Compound & Space group & System & Theory & Average nearest-neighbour interatomic distance [angstrom] & Thickness between the outermost atoms [angstrom] & a-axis length [angstrom] & Lattice parameter b [angstrom] \\
\hline
TiSnS4 & P2/m & sheet, 1 layer & PBE+D3(BJ) & 2.472 & 2.923 & 3.514 & 6.223 \\